[collision-limit rate theory on r²SCAN-D4//ωB97X-D3(BJ)] protonolysis reaction ScCl₂I(g) + HI(g) → ScClI₂(g) + HCl(g) (remark: the same calculation in ωB97M-V missed its lab check on rates; no saddle was found, and the real rate may be far lower): log10 of an upper bound on the rate constant in cm³ molecule⁻¹ s⁻¹ (100 °C, high-pressure limit) = -11.3, log10 of an upper bound on the rate constant in cm³ molecule⁻¹ s⁻¹ (200 °C, high-pressure limit) = -10.9, log10 of an upper bound on the rate constant in cm³ molecule⁻¹ s⁻¹ (300 °C, high-pressure limit) = -10.7, log10 of an upper bound on the rate constant in cm³ molecule⁻¹ s⁻¹ (400 °C, high-pressure limit) = -10.5
[collision theory for hard spheres 5 Å across] gas-phase ligand-exchange reaction MoH₂Cl₂ + AlH₃ → MoH₃Cl + AlH₂Cl (remark: not checked against measurements; no saddle was found, and the real rate may be far lower; the pair may be trapped as a complex): log10 of an upper bound on the rate constant in cm³ molecule⁻¹ s⁻¹ (100 °C, high-pressure limit) = -9.4, log10 of an upper bound on the rate constant in cm³ molecule⁻¹ s⁻¹ (200 °C, high-pressure limit) = -9.3, log10 of an upper bound on the rate constant in cm³ molecule⁻¹ s⁻¹ (300 °C, high-pressure limit) = -9.3, log10 of an upper bound on the rate constant in cm³ molecule⁻¹ s⁻¹ (400 °C, high-pressure limit) = -9.3
[collision-limit rate theory on CCSD(T)//ωB97X-D3(BJ)] protonolysis reaction ScHCl₂(g) + H₂(g) → ScH₂Cl(g) + HCl(g) (remark: the same calculation in ωB97M-V missed its lab check on rates; no saddle was found, and the real rate may be far lower): log10 of an upper bound on the rate constant in cm³ molecule⁻¹ s⁻¹ (100 °C, high-pressure limit) = -38.9, log10 of an upper bound on the rate constant in cm³ molecule⁻¹ s⁻¹ (200 °C, high-pressure limit) = -32.4, log10 of an upper bound on the rate constant in cm³ molecule⁻¹ s⁻¹ (300 °C, high-pressure limit) = -28.1, log10 of an upper bound on the rate constant in cm³ molecule⁻¹ s⁻¹ (400 °C, high-pressure limit) = -25.1
[collision-limit rate theory on PW6B95-D3(BJ)//ωB97X-D3(BJ)] gas-phase ligand-exchange reaction AlH₂(CH₃) + BH₃ → AlH₃ + BH₂CH₃ (remark: not checked against measurements; no saddle was found, and the real rate may be far lower; the pair may be trapped as a complex): log10 of an upper bound on the rate constant in cm³ molecule⁻¹ s⁻¹ (100 °C, high-pressure limit) = -9.2, log10 of an upper bound on the rate constant in cm³ molecule⁻¹ s⁻¹ (200 °C, high-pressure limit) = -9.1, log10 of an upper bound on the rate constant in cm³ molecule⁻¹ s⁻¹ (300 °C, high-pressure limit) = -9.1, log10 of an upper bound on the rate constant in cm³ molecule⁻¹ s⁻¹ (400 °C, high-pressure limit) = -9.1
[collision-limit rate theory on ωB97M-V//ωB97X-D3(BJ)] gas-phase protolysis Co(tmeda)Cl2 + CH3CH(CH3)OH → Co(CH3CH(CH3)O)(tmeda)Cl + HCl, tmeda: tetramethylethylenediamine (remark: this method missed its lab check on rates; no saddle was found, and the real rate may be far lower): log10 of an upper bound on the rate constant in cm³ molecule⁻¹ s⁻¹ (100 °C, high-pressure limit) = -23.7, log10 of an upper bound on the rate constant in cm³ molecule⁻¹ s⁻¹ (200 °C, high-pressure limit) = -21.1, log10 of an upper bound on the rate constant in cm³ molecule⁻¹ s⁻¹ (300 °C, high-pressure limit) = -19.4, log10 of an upper bound on the rate constant in cm³ molecule⁻¹ s⁻¹ (400 °C, high-pressure limit) = -18.2
[collision-limit rate theory on PW6B95-D3(BJ)//ωB97X-D3(BJ)] gas-phase abstraction ScCp2Cl + GeH3 → ScCp2 + GeH3Cl (remark: not checked against measurements; no saddle was found, and the real rate may be far lower): log10 of an upper bound on the rate constant in cm³ molecule⁻¹ s⁻¹ (100 °C, high-pressure limit) = -20.0, log10 of an upper bound on the rate constant in cm³ molecule⁻¹ s⁻¹ (200 °C, high-pressure limit) = -17.8, log10 of an upper bound on the rate constant in cm³ molecule⁻¹ s⁻¹ (300 °C, high-pressure limit) = -16.3, log10 of an upper bound on the rate constant in cm³ molecule⁻¹ s⁻¹ (400 °C, high-pressure limit) = -15.3
[collision-limit rate theory on ωB97M-V//ωB97X-D3(BJ)] protonolysis reaction ScH₂Br(g) + H₂(g) → ScH₃(g) + HBr(g) (remark: this method missed its lab check on rates; no saddle was found, and the real rate may be far lower): log10 of an upper bound on the rate constant in cm³ molecule⁻¹ s⁻¹ (100 °C, high-pressure limit) = -39.0, log10 of an upper bound on the rate constant in cm³ molecule⁻¹ s⁻¹ (200 °C, high-pressure limit) = -32.6, log10 of an upper bound on the rate constant in cm³ molecule⁻¹ s⁻¹ (300 °C, high-pressure limit) = -28.5, log10 of an upper bound on the rate constant in cm³ molecule⁻¹ s⁻¹ (400 °C, high-pressure limit) = -25.6
[collision theory for hard spheres 5 Å across] the gas-phase abstraction MoOCl4 + GeH3 → MoOCl3 + GeH3Cl (remark: not checked against measurements; no saddle was found, and the real rate may be far lower): log10 of an upper bound on the rate constant in cm³ molecule⁻¹ s⁻¹ (100 °C, high-pressure limit) = -9.5, log10 of an upper bound on the rate constant in cm³ molecule⁻¹ s⁻¹ (200 °C, high-pressure limit) = -9.5, log10 of an upper bound on the rate constant in cm³ molecule⁻¹ s⁻¹ (300 °C, high-pressure limit) = -9.4, log10 of an upper bound on the rate constant in cm³ molecule⁻¹ s⁻¹ (400 °C, high-pressure limit) = -9.4
[collision-limit rate theory on ωB97M-V//ωB97X-D3(BJ)] Rh(Me-amd)(CO)₂ + HBr → RhBr(CO)₂ + HMe-amd (gas phase), HMe-amd: N,N'-dimethylacetamidine, Me-amd: N,N'-dimethylacetamidinate (remark: this method missed its lab check on rates; no saddle was found, and the real rate may be far lower; the pair may be trapped as a complex): log10 of an upper bound on the rate constant in cm³ molecule⁻¹ s⁻¹ (100 °C, high-pressure limit) = -10.6, log10 of an upper bound on the rate constant in cm³ molecule⁻¹ s⁻¹ (200 °C, high-pressure limit) = -9.9, log10 of an upper bound on the rate constant in cm³ molecule⁻¹ s⁻¹ (300 °C, high-pressure limit) = -9.6, log10 of an upper bound on the rate constant in cm³ molecule⁻¹ s⁻¹ (400 °C, high-pressure limit) = -9.5
[collision-limit rate theory on ωB97M-V//ωB97X-D3(BJ)] gas-phase reaction Al(CH3CH(CH3)O)(CH3)2 + Si(OH)2(OSiH3)2 → Al(OSi(OH)(OSiH3)2)(CH3)2 + CH3CH(CH3)OH, second reactant: a molecular model of a geminal silanol; surface modeled: silica (remark: not checked against measurements; no saddle was found, and the real rate may be far lower; the pair has a much lower bound form, so the molecule may stay on the site instead; the new group bends back onto the metal, which a surface may not allow): log10 of an upper bound on the rate constant in cm³ molecule⁻¹ s⁻¹ (100 °C, high-pressure limit) = -9.6, log10 of an upper bound on the rate constant in cm³ molecule⁻¹ s⁻¹ (200 °C, high-pressure limit) = -9.5, log10 of an upper bound on the rate constant in cm³ molecule⁻¹ s⁻¹ (300 °C, high-pressure limit) = -9.5, log10 of an upper bound on the rate constant in cm³ molecule⁻¹ s⁻¹ (400 °C, high-pressure limit) = -9.5
[collision theory for hard spheres 5 Å across] insertion reaction ScBr₃ + SiHCl → Sc(SiHBrCl)Br₂ in the gas phase (remark: not checked against measurements; no saddle was found, and the real rate may be far lower; may be far slower at low pressure): log10 of an upper bound on the rate constant in cm³ molecule⁻¹ s⁻¹ (100 °C, high-pressure limit) = -9.5, log10 of an upper bound on the rate constant in cm³ molecule⁻¹ s⁻¹ (200 °C, high-pressure limit) = -9.5, log10 of an upper bound on the rate constant in cm³ molecule⁻¹ s⁻¹ (300 °C, high-pressure limit) = -9.4, log10 of an upper bound on the rate constant in cm³ molecule⁻¹ s⁻¹ (400 °C, high-pressure limit) = -9.4
[collision-limit rate theory on CCSD(T)//ωB97X-D3(BJ)] gas-phase ligand-exchange reaction TaH₂(CH₃)Cl₂ + AlH₃ → TaH₃Cl₂ + AlH₂(CH₃) (remark: not checked against measurements; no saddle was found, and the real rate may be far lower; the pair may be trapped as a complex): log10 of an upper bound on the rate constant in cm³ molecule⁻¹ s⁻¹ (100 °C, high-pressure limit) = -9.4, log10 of an upper bound on the rate constant in cm³ molecule⁻¹ s⁻¹ (200 °C, high-pressure limit) = -9.3, log10 of an upper bound on the rate constant in cm³ molecule⁻¹ s⁻¹ (300 °C, high-pressure limit) = -9.3, log10 of an upper bound on the rate constant in cm³ molecule⁻¹ s⁻¹ (400 °C, high-pressure limit) = -9.2